Calculated properties

compound & symmetry & system & functional & remark & result \\
\hline
Zn$_{2}$Ga$_{3}$AlO$_{8}$ & R$\bar{3}$m, rhombohedral & +3% biaxial (0001) strain at constant perpendicular cell length & PBEsol & doubtful: two programs disagree under PBEsol & elastic strain energy 24.56 meV/atom \\
BiSeO & I4/mmm, tetragonal & -1% axial strain in the [001] direction & SCAN+rVV10 & - & elastic strain energy 0.723 meV/atom; applied uniaxial stress (σ > 0 for tension) -1.012 GPa \\
4H-ZnS & - & -1% axial strain in the [11$\bar{2}$0] direction & PET-MAD-S 1.6 (machine-learned potential) & - & elastic strain energy 0.642 meV/atom; applied uniaxial stress (σ > 0 for tension) -1.000 GPa \\
ScRuCo$_{2}$C & P4/mmm, tetragonal & +2% biaxial (001) strain at constant perpendicular cell length & HSE06 & doubtful & elastic strain energy 11.62 meV/atom; half-trace of the in-plane stress tensor (compression negative) 7.493 GPa \\
BaSe$_{2}$S & P$\bar{4}$2$_{1}$m, tetragonal & -1% axial strain in the [100] direction & PBEsol & - & elastic strain energy 0.271 meV/atom; applied uniaxial stress (σ > 0 for tension) -0.318 GPa \\
Na$_{3}$LiSr$_{2}$O$_{4}$ & Cm, monoclinic & (100) in-plane biaxial strain of -1% & r2SCAN & - & elastic strain energy 1.230 meV/atom; half-trace of the in-plane stress tensor (compression negative) -1.374 GPa \\
Rb$_{2}$LiRhBr$_{6}$ & P$\bar{3}$m1, trigonal & +3% uniaxial deformation along [11$\bar{2}$0], cell otherwise fixed & SevenNet-0+D3(BJ) (machine-learned potential) & - & elastic strain energy 1.803 meV/atom; applied uniaxial stress (σ > 0 for tension) 0.632 GPa \\
SrY$_{2}$F$_{8}$ & C2/m, monoclinic & -1.5% axial strain in the [001] direction & PET-MAD-S 1.6 (machine-learned potential) & - & elastic strain energy 1.346 meV/atom; applied uniaxial stress (σ > 0 for tension) -2.202 GPa \\
zincblende BP & - & -1.6% axial strain in the [001] direction & r2SCAN & - & elastic strain energy 3.146 meV/atom; applied uniaxial stress (σ > 0 for tension) -5.377 GPa \\
Rb$_{3}$BAs$_{2}$ & C2/c, monoclinic & strained +5.4% in shear between [001] and [010] & r2SCAN & - & elastic strain energy 2.335 meV/atom; τ 0.395 GPa \\
alpha-WO$_{3}$ & P4/nmm, tetragonal & strained +4.5% in shear between [001] and [110] & vdW-DF3-opt1 & - & elastic strain energy 5.227 meV/atom; τ 2.646 GPa \\
2H-WS$_{2}$ & P6$_{3}$/mmc, hexagonal & strained +1.2% in shear between [0001] and [11$\bar{2}$0] & PET-OMAD-S+D3(BJ) (machine-learned potential) & - & elastic strain energy 0.196 meV/atom; τ 0.327 GPa \\
chalcostibite CuSbS$_{2}$ & Pnma, orthorhombic & -2.4% uniaxial deformation along [010], cell otherwise fixed & r2SCAN & - & elastic strain energy 4.056 meV/atom; applied uniaxial stress (σ > 0 for tension) -2.645 GPa \\
TaNbAsP & Pc, monoclinic & (010) in-plane biaxial strain of +1.5% & SevenNet-l3i5 (machine-learned potential) & - & elastic strain energy 8.627 meV/atom; half-trace of the in-plane stress tensor (compression negative) 5.244 GPa \\
ZnTe & F-43m & +2.4% uniaxial strain along [001], other dimensions held & revTPSS & - & elastic strain energy 0.045 meV/atom; applied uniaxial stress (σ > 0 for tension) 1.629 GPa \\
Ge$_{3}$SeTe$_{2}$ & P3m1, trigonal & (0001) in-plane biaxial strain of -1.2% & LDA & - & elastic strain energy 2.533 meV/atom; half-trace of the in-plane stress tensor (compression negative) -1.403 GPa \\
Cu$_{2}$GeS$_{2}$Se & Imm2, orthorhombic & (001) in-plane biaxial strain of +1% & HISS & - & elastic strain energy 1.181 meV/atom; half-trace of the in-plane stress tensor (compression negative) 0.967 GPa \\
Cr$_{2}$Mn & Cmcm, orthorhombic & (010) in-plane biaxial strain of +0.8% & CHGNet 0.3.0 (machine-learned potential) & - & elastic strain energy 0.521 meV/atom; half-trace of the in-plane stress tensor (compression negative) 0.817 GPa \\
rocksalt GaN & Fm$\bar{3}$m, cubic & (111) in-plane biaxial strain of -3% & LDA & - & elastic strain energy 36.34 meV/atom; half-trace of the in-plane stress tensor (compression negative) -21.82 GPa \\
Mg$_{3}$ZnO$_{4}$ & Cmmm, orthorhombic & (001) in-plane biaxial strain of +1% & LDA & - & elastic strain energy 2.167 meV/atom; half-trace of the in-plane stress tensor (compression negative) 3.712 GPa \\
InAl$_{3}$N$_{4}$ & R3m, rhombohedral & +3.6% biaxial (0001) strain at constant perpendicular cell length & r2SCAN & - & elastic strain energy 39.18 meV/atom; half-trace of the in-plane stress tensor (compression negative) 14.11 GPa \\
SiC & I2$_{1}$2$_{1}$2$_{1}$, orthorhombic & +1% biaxial (001) strain at constant perpendicular cell length & Tersoff (force field) & doubtful: it relaxed to a cell whose proportions differ from the given one's by over 8% & elastic strain energy 3.462 meV/atom; half-trace of the in-plane stress tensor (compression negative) 4.857 GPa \\
Ge$_{3}$Si & Pmma, orthorhombic & (010) in-plane biaxial strain of +1.5% & rVV10 & - & elastic strain energy 3.943 meV/atom; half-trace of the in-plane stress tensor (compression negative) 1.807 GPa \\
Bi$_{2}$O$_{2}$Te & I4/mmm, tetragonal & (110) in-plane biaxial strain of -1.6% & MACE-MPA-0 (machine-learned potential) & - & elastic strain energy 5.437 meV/atom; half-trace of the in-plane stress tensor (compression negative) -2.703 GPa \\
YRuO$_{3}$ & Pnma, orthorhombic & (010) in-plane biaxial strain of +0.8% & MACE-MPA-0 (machine-learned potential) & - & elastic strain energy 1.395 meV/atom; half-trace of the in-plane stress tensor (compression negative) 2.379 GPa \\
MgGeP$_{2}$ & I$\bar{4}$2d, tetragonal & +1.6% axial strain in the [001] direction & r2SCAN+D3(BJ) & - & elastic strain energy 0.772 meV/atom; applied uniaxial stress (σ > 0 for tension) 0.731 GPa \\
Al8P4As3Sb & P3m1 & -1.5% uniaxial strain along [11-20] & SevenNet-0 (machine-learned potential) & - & elastic strain energy 1.396 meV/atom; applied uniaxial stress (σ > 0 for tension) -1.297 GPa \\
Sr$_{2}$GeO$_{4}$ & I4/mmm, tetragonal & +1.5% biaxial (001) strain at constant perpendicular cell length & PET-MAD-S 1.6 (machine-learned potential) & - & elastic strain energy 4.870 meV/atom; half-trace of the in-plane stress tensor (compression negative) 3.841 GPa \\
RbCaSbI$_{6}$ & P312, trigonal & (0001) in-plane biaxial strain of +1.5% & SG4 & - & elastic strain energy 0.989 meV/atom; half-trace of the in-plane stress tensor (compression negative) 0.219 GPa \\
Pt$_{2}$Cu$_{3}$ & R$\bar{3}$m, rhombohedral & (0001) in-plane biaxial strain of -2.4% & SevenNet-l3i5 (machine-learned potential) & - & elastic strain energy 19.51 meV/atom; half-trace of the in-plane stress tensor (compression negative) -10.07 GPa \\
β-Ga2O3 & C2/m & +1.5% biaxial strain in the (010) plane & r2SCAN & - & elastic strain energy 5.449 meV/atom; half-trace of the in-plane stress tensor (compression negative) 5.535 GPa \\
SnSi$_{3}$ & Cmcm, orthorhombic & (100) in-plane biaxial strain of -1.5% & AM05 & doubtful & elastic strain energy 3.768 meV/atom \\